When a (110)-oriented Zr2Co2Sn surface (Cmmm, orthorhombic) (d_slab = 11.2 Å) is calculated with LDA, the work function is 3.89 eV.

When a neutral Pt vacancy (site 2 of 4) in Hf2Pt9Sb (P4/mmm) (24-atom cell, from the pure elements) is calculated with PBEsol, the formation energy is 2.17 eV.

We ran MACE-MPA-0 (machine-learned potential) on Mn2FeCo (R3m) and found that its volume is 10.9 Å³ per atom.

We ran HSE06+D3(BJ) on GaSF (P3m1) and found that its computed smallest direct gap is 4.603 eV.

When a (100)-oriented Mg4Zr5 surface (I4/mmm, tetragonal) (d_slab = 4.7 Å) is calculated with r2SCAN, the density of states within about 0.2 eV of the Fermi level is 1.193 states/eV per atom.

When a neutral Pd vacancy (site 3 of 3) in Ba2SrPd4Sn3 (P-4m2, tetragonal) (30-atom cell, chemical potentials of the pure elements) is calculated with vdW-DF2 (remark: doubtful: it includes the strain energy of another functional's geometry), the formation energy is 0.77 eV.

When a Bi substitutional on Se (next to 2 Ti and 1 Zr) in ordered Zr0.5Ti0.5Se2 (P2/m, monoclinic) (substituted fraction x = 1/16) is calculated with r2SCAN+D3(BJ), the density of states within about 0.4 eV of the Fermi level is 0.331 states/eV per atom.

We ran HISS on a (100)-oriented PdAu2Zn6 surface (C2/m, monoclinic) (d_slab = 8.3 Å) (remark: doubtful) and found that its density of states within about 0.2 eV of the Fermi level is 0.283 states/eV per atom.

We ran r2SCAN+D3(BJ)-ATM on an In substitutional on Pt (next to 6 Te) in mitrofanovite Pt3Te4 (R-3m, rhombohedral) (substituted fraction x = 1/12) and found that its density of states within about 0.4 eV of the Fermi level is 0.365 states/eV per atom.

When a P substitutional on O in La2O (P4/mmm, tetragonal) (substituted fraction x = 1/8) is calculated with r2SCAN, the substitution energy is 3.41 eV.

When a (001)-oriented CaLaSi2 surface (Cmcm, orthorhombic) (d_slab = 13.1 Å) is calculated with r2SCAN, the mean distance to the nearest neighbour is 2.730 Å, the distance between the film's outermost nuclei is 11.99 Å and the shortest distance between two atoms is 2.368 Å.

When a (100)-oriented MnNi5 surface (Cmmm, orthorhombic) (d_slab = 7.0 Å) is calculated with PBEsol (remark: doubtful), the spin polarisation near the Fermi level is -45.93 %.

We ran PBEsol on TiCu3O4 (Cm, monoclinic) and found that its volume is 12.3 Å³ per atom.

We ran MS0 on a Bi substitutional on As (next to 4 Y and 2 Zr) in Y3ZrAs4 (Cmmm, orthorhombic) (substituted fraction x = 1/16) and found that its density of states within about 0.4 eV of the Fermi level is 0.252 states/eV per atom.

We ran r2SCAN on Nb2Fe (I4/mcm, tetragonal) and found that its lattice constant a is 5.999 Å, its lattice constant c is 5.184 Å, its density is 8.605 g/cm³, its mean distance to the nearest neighbour is 2.590 Å and its shortest distance between two atoms is 2.590 Å.

When a neutral N interstitial in MgLaPt (P31m, trigonal) (27 atoms/cell) is calculated with r2SCAN, the density of states within about 0.4 eV of the Fermi level is 0.620 states/eV per atom.